[WC] Al8P6SbAs [R3m] (remark: doubtful: it includes the strain energy of another functional's geometry): energy of formation = -0.46 eV per atom
[PBE] NbW2 [I4/mmm], (100) surface, 8.0 Å film: density of states within about 0.2 eV of the Fermi level = 1.062 states/eV per atom
[PBE] B1 LaSb, (001) slab, 9.7 Å film (remark: doubtful): work function = 3.71 eV
[LDA] Cd2ZnTe3 [P3m1], (11-20) slab, 6.9 Å film: ionization potential = 5.51 eV